First-principles data

crystal	symmetry	method	result
SrMnC2O6	R-3, #148	r2SCAN+U	frequency of the lowest-lying optical mode 65 cm-1
wolframite-type VFeO4	P2/c, #13	r2SCAN+U	frequency of the lowest-lying optical mode 118 cm-1
LiBi3S5	P-1	r2SCAN+rVV10	frequency of the lowest-lying optical mode 39 cm-1; maximum phonon frequency ω_max at Γ (with NAC) 292 cm-1
Sc3C4	P2/c, #13	DFT-r2SCAN	frequency of the lowest-lying optical mode 84 cm-1; ω_max(Γ) without LO-TO splitting 1643 cm-1; RMS phonon frequency 548 cm-1
CaCu2SnGeTe4	P1	r2SCAN+rVV10	frequency of the lowest-lying optical mode 29 cm-1; maximum phonon frequency ω_max at Γ (with NAC) 197 cm-1
CuAc2SbSe5	Pnma, #62	r2SCAN+rVV10	frequency of the lowest-lying optical mode 34 cm-1; maximum phonon frequency ω_max at Γ (with NAC) 236 cm-1
Sr2Eu(PO4)2	R-3m	r2SCAN+rVV10	frequency of the lowest-lying optical mode 37 cm-1
V2MgO4	I4_1/a, #88	r2SCAN+U	frequency of the lowest-lying optical mode 182 cm-1